rhombohedral RbBO₂ (space group R3̄c, no. 167)
functional: revPBE+D3
calculated least direct gap: 4.30 eV